- HfC, (110) film, about 10 Å thick, with Ti for the outermost Hf: PBEsol density of states within about 0.2 eV of the Fermi level 0.312 states/eV per atom
- rhombohedral ZnCdGeSiO6 in R3, No. 146: rSCAN (remark: doubtful: it includes the strain energy of another functional's geometry) energy of formation -1.97 eV/atom
- trigonal In4Ga2As5Sb in P3m1, No. 156, neutral antimony-on-arsenic antisite defect (Sb_As) (site 1 of 5), 36-atom supercell, elemental reference states: PET-OMat-S (machine-learned potential) defect formation energy 0.13 eV
- double perovskite Ba2LiOsO6, substitutional strontium impurity at the barium site (Sr_Ba), x_Sr = 25%: PBE lattice constant a 8.119 Å, mean distance from the doped site to its 12 nearest neighbours 2.847 Å, change in volume per atom -2.303 %
- Zr2N in P42/mnm, (001) surface, 4.9 Å film: MACE-MPA-0 (machine-learned potential) surface energy 2.10 J/m2
- orthorhombic In2NP(100) surface in Pmn21, No. 31, thickness t = 5.7 Å: PBEsol surface energy 0.87 J/m2
- anatase-type zirconia, substitutional chlorine impurity at the oxygen site (Cl_O), site fraction 1/20: PBEsol lattice constant c 10.51 Å, mean distance from the doped site to its 3 nearest neighbours 2.521 Å, change in volume per atom 2.513 %
- tetragonal cadmium aluminum selenide (CdAl2Se4) in I41/amd, No. 141, substitutional silver impurity at the cadmium site (Ag_Cd), site fraction 1/4: PBEsol lattice constant a 7.609 Å, lattice constant c 10.85 Å, mean distance from the doped site to its 4 nearest neighbours 2.559 Å, change in volume per atom -0.866 %
- rock-salt HfN in Fm-3m, (001) surface, 6.8 Å film: PBE (remark: doubtful: it includes the strain energy of another functional's geometry) surface energy 1.41 J/m2
- trigonal Mg3SSeTe in P3m1, No. 156, substitutional cadmium impurity at the magnesium site (Cd_Mg) (next to 1 S and 3 Se), site fraction 1/12: SCAN computed widest gap near the Fermi level 1.812 eV, computed gap between filled and empty levels 1.812 eV
- orthorhombic ordered FeSe0.25Te0.75 in Amm2, No. 38, atomically thin sheet, 1-layer slab: PBE+D3(BJ) cleavage energy 0.57 J/m2
- monoclinic Na6BiSbO8 in P2, No. 3: LAK (remark: doubtful: it includes the strain energy of another functional's geometry) energy of formation -1.76 eV/atom
- orthorhombic titanium ruthenium oxide TiRuO4 in Cmmm, No. 65: PET-OMat-S (machine-learned potential) volume 10.8 Å³/atom
- orthorhombic Hf2TiCN2(010) surface in Imm2, No. 44, thickness t = 9.0 Å: WC density of states within about 0.2 eV of the Fermi level 0.263 states/eV per atom
- chalcopyrite CdGeP2 in I-42d, (110) surface, 6.1 Å film: PBEsol electron affinity 4.89 eV; vs experiment: CdGeP2 (chalcopyrite, I-42d): electron affinity = 3.98 eV
- BaCdPF in P4/nmm, (100) surface, 10.9 Å film: PBEsol computed smallest direct gap 1.064 eV